Calculated properties

Compound  Space group  Functional  Remark  Energy relative to the composition-weighted average of NiO and NiSe in their P42/mmc forms [meV per atom]
Ni2SeO  No. 69  PET-MAD-S 1.6 (machine-learned potential)  doubtful: the cell and its end members may not have kept one structure  311.4